DFT results

We ran r²SCAN+rVV10 on the reaction O-H* + SiMe3(OMe) + H2O → O-SiMe3* + MeOH + H2O (first ligand exchange) on hydroxylated α-cristobalite SiO2(101) with 4.9 single silanols per nm² (1.63 nm² simulation cell) and found that its TS bond distance H-O, shorter of the two bonds formed in the reaction is 1.00 Å, its TS bond distance H-O, longer of the two bonds formed in the reaction is 1.00 Å, its d(Si–O) at the TS (bond formed) is 1.89 Å, its TS bond length of the shorter of the two O–H bonds that are cleaved is 1.59 Å, its R(O-H) in the transition-state geometry, longer of the two bonds broken is 1.64 Å and its TS bond length of the Si–O bond that is cleaved is 1.97 Å.